DFT results

[r2SCAN+rVV10] K2LiGaAs2 (space group Cmce, no. 64): magnetic moment = 0.0 Bohr magnetons per atom
[r2SCAN] La3BiO6 (space group P21/m, no. 11): K_0 = 113 GPa
[r2SCAN] Fe2Co (space group Cmcm, no. 63), (010) facet: H adsorption energy (r2SCAN) = -0.69 eV, S adsorption energy (r2SCAN) = -2.41 eV, hydrogen adsorption energy minus sulfur adsorption energy with the r2SCAN meta-GGA functional = 1.71 eV
[r2SCAN] Ca2Pd2Sn (space group C2/c, no. 15): K_0 = 66 GPa
[the Wannier-Mott model (on r2SCAN's masses and permittivity)] CaZrN2 (space group R-3m, no. 166) (remark: by the Wannier-Mott model): theoretical electron–hole binding energy counted in the optical gap E_opt = 0.03 eV
[r2SCAN] HfZrSb (space group Pnma, no. 62): theoretical E_g = 0.0 eV
[r2SCAN] Ta3Mo2Os (space group Cmmm, no. 65): formation energy from the elements = -0.4 eV atom⁻¹
[r2SCAN] lambda-WFe2: magnetic moment = 1.7 Bohr magnetons per atom